2H-ZnS (wavelength: 355, thickness: 2000, diameter: 50, bias: 3, gap: HSE06, bands: semilocal, hole mobility: 280) was studied in a photodiode's simulation (drift-diffusion from r2SCAN and HSE06, with an input set by hand) (remark: with an input set by hand), where its quantum efficiency under 355 nm illumination equals 0.00 % and its bandwidth-efficiency product equals 0.00 GHz.